When LaAl2Sn2 (Fmmm, No. 69) is calculated with mBEEF, the density of states within about 0.4 eV of the Fermi level is 0.651 states/eV per atom. When Ir2Cu3Al5 (C2/m, No. 12) is calculated with HSE03, the density of states within about 0.4 eV of the Fermi level is 0.283 states/eV per atom. When a (110)-oriented MgZrRhIn surface (F-43m, No. 216) (t_film = 11.6 Å) is calculated with DFT (PBEsol), the work function is 3.9 eV. We ran SevenNet-l3i5 (machine-learned potential) on Au5In (R32, No. 155) and found that its shear modulus (Hill average) is 9.22 GPa, its Young's modulus (Hill average) is 26.94 GPa, its elastic constant C11 is 159.7 GPa, its elastic constant C12 is 132.6 GPa, its elastic constant C13 is 107.5 GPa and its elastic constant C33 is 109.7 GPa. We ran PET-OMat-S+D3(BJ) (machine-learned potential) on Zn at the Li position (4-fold site) in ordered K0.4Li0.6I (C2/m, No. 12) (on 1 of 9 sublattice sites) and found that its substitution energy is 3.0 eV. When neutral antisite Sn on the Ru sublattice in Ru3Sn2S2 (R-3m, No. 166) (28-atom cell, chemical potentials of the pure elements) is calculated with r2SCAN+SOC (remark: doubtful: it includes the strain energy of another functional's geometry), the formation energy is 1.1 eV. When Li at the Se position (site 1 of 2) in 2H epsilon-GaSe (on 1 of 16 sublattice sites) is calculated with r2SCAN+D3(BJ) (remark: doubtful), the net spin moment of the cell is 1 μB. We ran TASK on Sr at the Ti position in half-Heusler TiPtGe (on 1 of 8 sublattice sites) and found that its computed widest gap near the Fermi level is 0.952 eV and its computed gap between filled and empty levels is 0.000 eV. In experiments on Ni (Fm-3m), a = 3.524 Å (fcc). We ran r2SCAN meta-GGA on gamma-Ni and found that its lattice constant a is 3.480 Å. We ran HSE06 hybrid DFT on a neutral Ba-site vacancy in BaScAsO5 (C2/c, No. 15) (supercell of 32 atoms) and found that its computed widest gap near the Fermi level is 3.038 eV, its computed gap between filled and empty levels is 2.427 eV, its net spin moment of the cell is 2 μB and its largest spin moment on one atom is 0.817 μB. We ran PBEsol+U+SOC on a (001)-oriented EuNiSi2 surface (Cmcm, No. 63) (t_film = 4.0 Å) (remark: not the ground state) and found that its work function is 3.7 eV. We ran r2SCAN meta-GGA on a (11-20)-oriented Y4PdCu2Zn surface (R-3m, No. 166) (t_film = 9.8 Å) and found that its density of states within about 0.2 eV of the Fermi level is 0.816 states/eV per atom.